crystal; space group; method; result
tetragonal RhTa4; I4/m; DFT-r2SCAN; volume 17 Å³/atom
orthorhombic dimanganese boride (Mn2B); Fddd; TPSS; density of states within about 0.4 eV of the Fermi level 0.984 states/eV per atom